Simulation summary

r2SCAN run on wurtzite AlN, Au interstitial migration, -1 charge state (remark: this method missed its lab check) finished: migration barrier (within the (0 0 1) plane) = 0.47 eV
RPA+ on r2SCAN's orbitals run on corundum Al2O3, C interstitial migration, -2 charge state (remark: this method missed its lab check) finished: migration barrier (in all three dimensions) = 2.22 eV
r2SCAN+rVV10 on a learned potential's paths run on InSiSe3 (P-31m, no. 162), vacancy-mediated Se self-diffusion, ion charge: -2, path: the easiest finished: migration barrier = 1.71 eV
r2SCAN run on wurtzite ZnO (P63mc, no. 186), He interstitial migration, neutral finished: migration barrier (along [0 0 1]) = 0.93 eV, upper bound on the migration barrier (in all three dimensions) = 1.27 eV
RPA+ on r2SCAN's orbitals run on bixbyite Y2O3, N interstitial migration, -3 charge state (remark: In r2SCAN a form with the displaced host atom further from the guest, or the host further rearranged, lies up to 0.3 eV below the lowest compact form; this method missed its lab check) finished: migration barrier (in all three dimensions) = 2.14 eV
r2SCAN run on zinc-blende GaP (F-43m, no. 216), He interstitial migration, neutral finished: migration barrier (in all three dimensions) = 0.78 eV
HSE06 on a learned potential's paths run on scheelite-type CaMoO4 (I41/a, no. 88), Ca interstitial migration, ion charge: 2, path: the easiest finished: migration barrier = 0.49 eV
HSE06 run on 3C-SiC (F-43m, no. 216), Ru interstitial migration, +2 charge state finished: migration barrier (in all three dimensions) = 3.53 eV